First-principles data

r2SCAN, from the Fermi surface run on Ir3Si in I4/mcm finished: mean plasma frequency = 2.57 eV
r2SCAN, from the Fermi surface run on B82-Zr2Al in P6_3/mmc finished: mean plasma frequency = 3.91 eV
r2SCAN, from the Fermi surface run on CoGaAl in Pnma finished: mean plasma frequency = 3.63 eV
r2SCAN, from the Fermi surface run on Tb2HfAl9 in P4/mmm finished: mean plasma frequency = 5.09 eV
r2SCAN, from the Fermi surface run on GdAl3 in P63/mmc finished: mean plasma frequency = 3.67 eV
r2SCAN+rVV10, from the Fermi surface run on ScPtIn in P-62m finished: mean plasma frequency = 3.72 eV
r2SCAN, from the Fermi surface run on L12 Ni3Sn in Pm-3m finished: mean plasma frequency = 1.74 eV
r2SCAN, from the Fermi surface run on MnRh4 in I4/m finished: mean plasma frequency = 3.82 eV
r2SCAN, from the Fermi surface run on Ba2Al7Si in P4mm finished: mean plasma frequency = 3.84 eV
r2SCAN, from the Fermi surface run on TmAl2 in Fd-3m finished: mean plasma frequency = 4.00 eV
r2SCAN, from the Fermi surface run on NdPt3Cu2 in P6/mmm finished: mean plasma frequency = 4.46 eV
r2SCAN, from the Fermi surface run on GdMnAl4 in Cmcm finished: mean plasma frequency = 3.05 eV